Calculated properties

Ag2CdGeTe2Se2 (C2), (101) surface
functional: r2SCAN+rVV10
surface energy per unit area: 0.4 J/m2

MnTbSi(001) slab (P4/nmm)
functional: r2SCAN meta-GGA
surface energy per unit area: 1.0 J/m2

In3SnO6 (R-3), (21-31) surface
functional: r2SCAN meta-GGA
surface energy per unit area: 0.6 J/m2

rock-salt LaSe (Fm-3m), (100) surface
functional: r2SCAN meta-GGA
surface energy per unit area: 0.5 J/m2

K3SbSe4 (R3c), (11-20) surface
functional: r2SCAN meta-GGA
surface energy per unit area: 0.2 J/m2

Al2ZnSe2S2(10-1) slab (C2)
functional: r2SCAN+rVV10
surface energy per unit area: 0.8 J/m2

In3Zr10Sb3(10-12) slab (P-62m)
functional: r2SCAN meta-GGA
surface energy per unit area: 1.5 J/m2

Sr3BO3P(11-20) slab (P63/mmc)
functional: r2SCAN meta-GGA
surface energy per unit area: 0.8 J/m2

Ti4Fe (I4/m), (100) surface
functional: r2SCAN meta-GGA
surface energy per unit area: 2.0 J/m2

Bi2MnY6(21-30) slab (P-62m)
functional: r2SCAN meta-GGA
surface energy per unit area: 0.9 J/m2

Al4CdAs4S(11-4) slab (Cm)
functional: r2SCAN meta-GGA
surface energy per unit area: 0.8 J/m2

Ag6Au7 (R-3m), (10-14) surface
functional: r2SCAN meta-GGA
surface energy per unit area: 0.8 J/m2

TaMgLaSrO6(010) slab (Pc)
functional: r2SCAN+rVV10
surface energy per unit area: 1.6 J/m2

Hf2Si(103) slab (I4/mcm)
functional: r2SCAN meta-GGA
surface energy per unit area: 2.5 J/m2

Pr4N3(0001) slab (R-3m)
functional: DFT (PBEsol)
surface energy per unit area: 0.8 J/m2

cubic Laves phase Al2Y(110) slab
functional: r2SCAN meta-GGA
surface energy per unit area: 1.4 J/m2

Sr3Na(211) slab (Pm-3m)
functional: r2SCAN meta-GGA
surface energy per unit area: 0.4 J/m2

Co2Nd3B2N3(001) slab (I4/mmm), no spin
functional: r2SCAN meta-GGA
surface energy per unit area: 1.0 J/m2

Pb2Sb2Te5(0001) slab (P-3m1)
functional: r2SCAN+rVV10
surface energy per unit area: 0.2 J/m2

Bi3Ba6O(111) slab (Cmc21)
functional: r2SCAN+rVV10
surface energy per unit area: 0.4 J/m2

Tm2Fe17C3 (R-3m), (10-11) surface
functional: r2SCAN meta-GGA
surface energy per unit area: 2.4 J/m2

Cs6Ni5F16 (Cmce), (110) surface
functional: r2SCAN meta-GGA
surface energy per unit area: 0.3 J/m2

Co8Fe(100) slab (I4/mmm)
functional: r2SCAN meta-GGA
surface energy per unit area: 2.7 J/m2

Sc2O2Se(10-10) slab (P63/mmc)
functional: r2SCAN meta-GGA
surface energy per unit area: 0.8 J/m2

Sn4CaTe5(114) slab (I4/mmm)
functional: r2SCAN+rVV10
surface energy per unit area: 0.4 J/m2

Ta2Ga3Al3 (P-4m2), (111) surface
functional: r2SCAN meta-GGA
surface energy per unit area: 1.7 J/m2

Bi2PdK2(100) slab (Cmcm)
functional: r2SCAN+rVV10
surface energy per unit area: 0.4 J/m2

MgCaSrP2(001) slab (Cmc21)
functional: r2SCAN+rVV10
remark: may be polar
surface energy per unit area: 0.9 J/m2

VTiO3(01-12) slab (R3c)
functional: r2SCAN+U
remark: may be polar
surface energy per unit area: 1.4 J/m2

brizziite (NaSbO3), (0001) surface
functional: r2SCAN+rVV10
surface energy per unit area: 0.5 J/m2

Ti3P (P42/n), (310) surface
functional: r2SCAN meta-GGA
surface energy per unit area: 2.1 J/m2

VMnGa5 (Cmmm), (010) surface
functional: r2SCAN meta-GGA
surface energy per unit area: 1.3 J/m2